Simulation summary

Mo6AlGe (Pm-3) / mBEEF (remark: doubtful) / excess enthalpy over a mechanical mixture of Pm-3n Mo3Ge and Pm-3n Mo3Al: -13.13 meV/atom